DFT results

rutile TiO2 with 2 Ti replaced by Y and 1 oxygen vacancy in a supercell of 8 formula units, lowest arrangement found, (110) film at 0% biaxial strain, space group Imm2, the ideal rutile cell's axes a ≤ b, single domain at 0 K and fixed strain
functional: GGA-PBEsol
remark: the same calculation in r2SCAN+rVV10 missed its lab check; for one orientation of the dopants; undoped rutile TiO2 comes out much too soft
lowest principal static dielectric constant: 14.1
second-largest eigenvalue of the total (electronic + ionic) dielectric tensor: 45.4
static relative permittivity ε_r (maximum principal value): 46.4